DFT results

compound  symmetry  case  functional  remark  result
Li2Zr5N6  R-3m  -  r2SCAN  -  V/N 11.3 A^3/atom
ZrZnGe  Pnma  (001) surface  r2SCAN  -  surface energy per unit area 1.45 J/m^2
La2Mo2O9 (LAMOX)  P1  -  r2SCAN  -  V/N 14.3 A^3/atom
ε-Ag3Sn(010)  Pmmn  -  RPBE  -  surface energy per unit area 0.51 J/m^2
Cd4(NO3)F7  Pcca  (010) surface  r²SCAN+rVV10  -  semilocal electron affinity χ = E_vac − EC 6.47 eV; ionisation energy I at the semilocal level 8.52 eV
Y5AgCdBi  Fmmm  -  r2SCAN  -  compression modulus 57 GPa
NaHf2Ta2Al13Si  P4/nmm  -  r2SCAN  -  Wulff-shape surface energy Σγ_hkl A_hkl/ΣA_hkl 0.60 J/m^2; proportion of the equilibrium particle surface occupied by the dominant facet type 75 %; particle flatness (Wulff model) 5.68; particle elongation (Gibbs–Wulff construction) 1; Wulff crystal sphericity 0.58; formation energy at a particle size of 5 nm -0.219 eV per atom
TaNbAuN  Cmcm  -  r2SCAN  -  V/N 14.2 A^3/atom
Ga2Ti3O8  R-3m  -  r2SCAN  -  crystal density 4.23 g/cm3; energy above the convex hull of competing phases 99 meV per atom; E_coh per atom 6.01 eV per atom; Fermi-level density of states 0.29 per eV per atom
SrZr3N4  R-3m  -  r2SCAN  -  modulus of rigidity 141 GPa; Young's modulus 344 GPa
Co2ZnGa4Ge  P42/m  -  r²SCAN+rVV10  -  crystal density 7.40 g/cm3; E_coh per atom 3.60 eV per atom; Fermi-level density of states 0.213 per eV per atom
Sc3Ge6SbTe12(102)  P-1  -  r²SCAN+rVV10  -  surface energy per unit area 0.44 J/m^2
NiAu7In  P312  slab: large  r2SCAN  −1.19 eV on another face  r2SCAN-calculated ΔΔE_ads(H − O) -2.37 eV
KNi2TiO3(AsO4)  R-3  (0001) surface plane  r²SCAN+U+rVV10  -  surface energy per unit area 0.27 J/m^2
SrAl2Si2C4  P4/m  -  r²SCANh  -  V/N 12.0 A^3/atom
MgTi4Ni5Pd10  P4/m  -  r2SCAN  the magnetic order is undecided  net magnetic moment μ 0.03 μB/atom
Cs16Ag7BiIn8Cl48  Fm-3m  -  r2SCAN  -  net magnetic moment μ 0.00 μB/atom
Cs2Cd2O3  P21/m  -  r2SCAN  -  net magnetic moment μ 0.00 μB/atom
Na3Mg2TaO6  C2/m  -  r2SCAN  -  modulus of rigidity 79 GPa; Young's modulus 192 GPa
CsBaTa2O6F  P4/mmm  -  the study of doping limits (r²SCAN, against HSE06's band edges)  -  n-type doping limit below the CBM -0.24 eV
BaThAs2  R-3m  -  r2SCAN  -  modulus of rigidity 37 GPa; Young's modulus 93 GPa
Pd19Tl5  Pmm2  -  r2SCAN  -  ΔHf -0.18 eV per atom
Ni8PdCu  P4/m  -  r²SCAN+rVV10  -  ΔHf 0.04 eV per atom
BaLa2O4(01-12)  R-3m  -  r²SCAN+U  -  surface energy per unit area 0.79 J/m^2